Calculated properties

Crystal; Space group; System; Theory; Result
orthorhombic SnWO₅; Pmn2₁, No. 31; -; DFT (r2SCAN); harmonic average of the effective mass of holes over crystal directions 2.451 m₀
trigonal TaNbMoP₃; P3m1, No. 156; +1% equibiaxial strain in (0001); DFT (PBE); electronic density of states near the Fermi level (within about 0.2 eV) 0.371 states/eV per atom